GeGa2Te4 (R-3m)
functional: rev-vdW-DF2
enthalpy of formation: -0.2 eV/atom

SrGa2H2 (P-3m1)
functional: r2SCAN
enthalpy of formation: -0.5 eV/atom